r²SCAN predicts that PdDyGe (Imm2) has an incompressibility of 109 GPa.
r2SCAN+rVV10 predicts that La6BiP2S3 (C2/m) has an incompressibility of 75 GPa.
r²SCAN gives AlTa2HfC2 (P63/mmc) an incompressibility of 216 GPa.
r²SCAN predicts that Ta2SrBa3O9 (P-3m1) has an incompressibility of 109 GPa.
r²SCAN predicts that Ag3Mg9Ca (C2/m) has an incompressibility of 48 GPa.
r²SCAN predicts that AuSrTeO6 (C2) has an incompressibility of 94 GPa.
r²SCAN gives Al2Pd4YCa (P-6m2) an incompressibility of 83 GPa.
r²SCAN gives Sn2CoTi6 (P-62m) an incompressibility of 118 GPa.